Computed values

Crystal & Symmetry & System & Theory & Remark & Result & measured \\
\hline
monoclinic GaAlO$_{3}$ & Cm & point defect Va$_{Ga}$[0] (6-fold site), 30-atom simulation cell & LDA & - & total magnetization of the cell 3 μ_B; highest spin moment of any atom 0.291 μ_B & - \\
orthorhombic Si$_{2}$P$_{2}$O & Cmc2$_{1}$ & - & GGA-PBEsol & doubtful: it includes the strain energy of another functional's geometry & ΔE$_{f}$ -0.81 eV/atom & - \\
monoclinic La$_{4}$AgAuCu$_{2}$Se$_{8}$ & P2 & - & r2SCAN+D4 & - & electron band mass 0.41 m_e & - \\
rhombohedral graphite (C) & R-3m & point defect B$_{C}$, 6.25% B substitution & rev-vdW-DF2 & - & cell parameter a 2.492 Å; c 9.863 Å; average of the 3 shortest interatomic distances from the doping site 1.477 Å; volume change per atom 1.552 % & - \\
luzonite AlGa$_{3}$As$_{4}$ & - & - & HSEsol & doubtful: it includes the strain energy of another functional's geometry & mixing energy relative to AlAs and GaAs in the F-43m structure 2.313 meV/atom & - \\
2H-WSSe & P6$_{3}$mc & - & PBE+D3(BJ) & - & mean atomic volume 18.6 Å^3/atom & - \\
ZnAl2O4 spinel & Fd-3m & - & GGA-PBEsol & - & theoretical density 4.587 g/cm³; mean nearest-neighbour (NN) spacing 1.923 Å; cell parameter a 8.098 Å; avg. distance from Zn to its 4 NNs 1.949 Å & density = 4.55 g/cm³ (gahnite), a = 8.085 Å (gahnite, spinel, 299 K, X-ray diffraction) \\
orthorhombic Co$_{3}$NiSi$_{8}$ & Cmmm & point defect Si$_{Co}$[0] (site 2 of 2), 24-atom supercell, elemental reference states & PET-OMat-S (machine-learned potential) & - & defect formation energy 3.07 eV & - \\
monoclinic FeMo$_{2}$Ni$_{2}$ & C2/m & - & LDA & not the ground state; doubtful: it includes the strain energy of another functional's geometry & mixing energy relative to Fe$_{3}$Ni$_{2}$ and Mo$_{3}$Ni$_{2}$ in the C2/m structure -16.82 meV/atom & - \\
MgCdSn2O6 & R3 & - & SevenNet-l3i5+D3(BJ) (machine-learned potential) & - & ΔE$_{f}$ -1.84 eV/atom & - \\
monoclinic Na$_{2}$Bi$_{2}$S$_{3}$Te (010) & Cm & 6.3 Å thick & LDA & - & electron affinity 4.40 eV & - \\
MgTaN2 & P4/mmm & - & GGA-PBEsol & - & mean atomic volume 10.1 Å^3/atom & - \\
sanmartinite (ZnWO$_{4}$) & - & (001)-oriented surface, 10.0 Å thick & SevenNet-l3i5 (machine-learned potential) & - & surface energy σ 0.91 J/m² & - \\
trigonal Hf$_{3}$CN$_{2}$ & P-3m1 & +0.8% biaxial strain in the (0001) plane ({111} of the parent cubic lattice) & r²SCAN & - & mean density of states in a window of roughly ±0.4 eV centred on E$_{F}$ 0.257 states/eV per atom & - \\
trigonal PdTeSe & P3m1 & - & GGA-PBE & - & mean density of states in a window of roughly ±0.4 eV centred on E$_{F}$ 0.435 states/eV per atom & - \\
B2 TiFe & - & - & r²SCAN & - & mean density of states in a window of roughly ±0.4 eV centred on E$_{F}$ 0.260 states/eV per atom & - \\
face-centered cubic Al & - & point defect O$_{i}$[0], 27-atom supercell, elemental reference states & SevenNet-0 (machine-learned potential) & - & defect formation energy -3.46 eV & - \\
rhombohedral NaScNCl & R3m & - & GGA-PBEsol & - & compression modulus 72 GPa & - \\
rhombohedral BiSbTe$_{3}$ & R3m & isolated sheet, 1 monolayer & PBE+D3 & doubtful & electron affinity 4.35 eV & - \\
tetragonal Cd$_{2}$SeTe & P-4m2 & point defect Se$_{i}$[0], (001) biaxial strain ε = +2%, 32-atom cell, relative to the pure elements & GGA-PBEsol & - & defect formation energy 0.78 eV & - \\
rhombohedral Al$_{2}$SeS & R3m & isolated sheet, N = 2 layers & PBE+D3(BJ) & - & cleavage energy E$_{cl}$ 0.29 J/m² & - \\
TiSeTe & P-6m2 & Nb substituting for Ti (next to 6 Se), 25% Nb & rev-vdW-DF2 & - & cell parameter a 3.572 Å; c 13.22 Å; average of the 6 shortest interatomic distances from the doping site 2.634 Å; volume change per atom -0.179 % & - \\
trigonal WMoN$_{2}$ & P3m1 & point defect Va$_{W}$[0] (site 1 of 2), 32-atom simulation cell & GGA-PBEsol & - & average outward breathing displacement of the defect's nearest neighbours -0.009 Å; maximum atomic displacement in the host lattice 0.148 Å & - \\
AlAs & - & (001) film, about 8 Å thick & GGA-PBE & - & work function Φ 4.83 eV & - \\
tetragonal SrHfO$_{3}$ (100) & I4/mcm & 8.6 Å thick & GGA-PBE & - & calculated energy band gap 3.72 eV & bulk SrHfO3 (cubic perovskite, Pm-3m): band gap = 6.1 eV \\
HfTi3N4 & Pmmm & - & GGA-PBE & - & mean density of states in a window of roughly ±0.4 eV centred on E$_{F}$ 0.389 states/eV per atom & - \\
Cl$_3$RbSr & Cmcm & - & PBE+D3(BJ) & - & hole effective mass m$_{h}$* harmonically averaged over directions 1.754 m_e & - \\
rhombohedral InAlCTe (11-20) & R3m & 7.2 Å thick & GGA-PBE & - & surface energy σ 0.22 J/m² & - \\
InS & - & sheet & HSE06@PBE & - & valence band maximum below the vacuum level 6.85 eV & - \\
spinel CdGa2O4 & Fd-3m & neutral Cd-on-Ga antisite, 28-atom cell & LDA & doubtful: the moment doesn't fit the electron count, so bands are partly filled on this k-mesh & total magnetization of the cell 0.625 μ_B; highest spin moment of any atom 0.102 μ_B & - \\
AuSb2 & Pa-3 & (001) surface, 13.6 Å film & revPBE & - & work function Φ 4.11 eV & - \\
NaCl-type SnSe & - & - & LDA & - & Γ-point frequency of the computational cell's topmost phonon branch 95.85 cm^-1 & - \\